DFT results

r²SCAN run on Ba3Sr3Ir3AlGa2 (Cm) finished: longitudinal sound speed in the polycrystalline material = 2.521 km s⁻¹, polycrystalline transverse sound velocity = 1.173 km s⁻¹, Debye temperature from elastic constants = 120.1 K
r²SCAN run on orthorhombic Sc6Ag5Cu (Immm), neutral O_i defect, 24-atom cell, from the pure elements finished: E_f = -4.8 eV
optB86b-vdW run on monoclinic In5As3S3 (Pm), Sn_In defect (next to 4 As), 1 in 15 (remark: doubtful: it includes the strain energy of another functional's geometry) finished: substitution energy = 0.8 eV
TM run on MgLaCu2Al (I-4m2), (100) surface, 6.2 Å film (remark: doubtful) finished: electronic DOS in a window of about ±0.2 eV centered on the Fermi energy = 0.920 states/eV per atom
GGA-PBEsol run on chalcopyrite cadmium silicon diarsenide, Fe_Cd defect, 1 in 8 finished: total spin moment ms of the cell = 3.956 μ_B, highest spin moment of any atom = 3.012 μ_B
r²SCAN run on monoclinic MgScZn3 (P2_1/m), neutral V_Zn defect (3-fold site), 40-atom cell finished: mean radial shift ⟨Δr⟩ of the defect's first neighbours (negative if inward) = -0.038 Å, maximum host-atom displacement = 0.318 Å
HISS run on MnTeMoO6, two-dimensional crystal finished: valence band maximum below the vacuum level = 8.5 eV
r²SCAN run on trigonal ScInN2 (P3m1), Al_Sc defect (site 2 of 2), 1 in 8 finished: a-axis length = 3.541 Å, unit-cell parameter c = 10.75 Å, mean distance between the dopant and its 4 nearest neighbours = 1.940 Å, ΔV/V (per-atom volumes) = -1.789 %
HSE run on orthorhombic AgHgSI (P2_12_12_1), (010) surface plane, 11.3 Å film finished: theoretical electronic band gap = 2.8 eV
HSE run on tetragonal NaAuC2 (P4/mmm) finished: theoretical largest gap near EF = 2.019 eV, theoretical HOMO-LUMO energy gap ΔEHL = 2.019 eV
MS1 run on cubic BaPbZr2O6 (Fm-3m) finished: average electron effective mass = 0.37 mₑ
HSE run on orthorhombic MnCr2WO8 (Cmmm), (010) surface plane, 9.6 Å film (remark: not the ground state) finished: valence band maximum below the vacuum level = 6.9 eV